Computed values

Formula	Space group	System	Functional	Remark	Result
Ru3Ni	Pmmm	-1% biaxial strain in the (001) plane	PBE	-	volume 13.0 Å³ per atom
TiPd2Zn	P4/mmm, no. 123	(001) plane strained biaxially by +3%	RPBE	-	density of states within about 0.2 eV of the Fermi level 0.924 states/eV per atom; mean Fermi velocity 2.859 10⁵ m/s; energy relative to the unstrained cell 17.66 meV/atom; mean in-plane stress, positive in tension 6.031 GPa
WTiS2Te2	P-6m2, no. 187	-	PBEsol	-	density of states within about 0.2 eV of the Fermi level 0.605 states/eV per atom; largest spin moment on one atom 0.000 μB
ordered Sr0.5Ba0.5O	R-3m, no. 166	at 4 GPa	PET-MAD-S 1.6 (machine-learned potential)	-	shear modulus (Hill average) 52.23 GPa; Young's modulus (Hill average) 132.9 GPa; elastic constant C11 162.8 GPa; elastic constant C12 59.90 GPa; elastic constant C13 68.26 GPa; elastic constant C33 156.3 GPa
Li2Mn2CoO8	C2/m, no. 12	-	PBEsol	doubtful	lattice constant a 9.649 Å; lattice constant b 5.596 Å; lattice constant c 5.895 Å; density 3.966 g/cm³; mean distance to the nearest neighbour 1.852 Å; β of the conventional cell 125.2 °
La4LuSc3O12	P-1, no. 2	+2% axial strain in the [001] direction	vdW-DF2	-	calculated smallest direct gap 3.852 eV
vacancy-ordered double perovskite Cs2SnCl6	-	(110) plane strained biaxially by -3%	PET-OMAD-S (machine-learned potential)	-	lowest optical phonon at the zone centre (negative if imaginary) 35.17 cm⁻¹
TiSnS2Se2	Pm, no. 6	fixed ZrSnS2Se2 cell	PBE+D3(BJ)	-	mean distance to the nearest neighbour 2.530 Å; mean distance from the Ti site to its 6 nearest neighbours 2.546 Å
Hf2ZrNb2N5	R-3m, no. 166	-	MACE-MPA-0 (machine-learned potential)	without LO-TO splitting	highest zone-center phonon 495 cm⁻¹
BaSrNb2O6	P4/mmm, no. 123	-	SevenNet-0 (machine-learned potential)	-	formation energy -2.80 eV per atom
Ti5CN4	I4/m, no. 87	-	PBEsol	-	formation energy -1.79 eV per atom
Fe2CoPd3Ni2	Pmmm, no. 47	(100) plane strained biaxially by +1.5%	LDA	doubtful	density of states within about 0.2 eV of the Fermi level 0.709 states/eV per atom